Simulation summary

compound; space group; functional; energy of formation [eV per atom]; experimental value
trigonal ordered W0.5Mo0.5Si2C3; P3m1, No. 156; DFT-HSE06; 0.14; -
RhNiZn2; P4/mmm; DFT-HSE06; -0.44; -
Zn2SnSiSb4; I-4; MS-B86bl; 0.02; -
orthorhombic NbMo2; Cmmm, No. 65; PET-OMAD-S (machine-learned potential); -0.09; -
hexagonal BaNiSe3; P63/mmc, No. 194; DFT (LDA); -0.95; -
rhombohedral copper indium diselenide; R3m, No. 160; DFT (LDA); -0.36; CuInSe2 (I-42d): formation enthalpy = -200 kJ/mol, or -0.52 eV/atom
SnGe5Pb2; Cmm2; DFT (LDA); 0.16; -
cubic CdYAuGa; F-43m, No. 216; WC; -0.59; -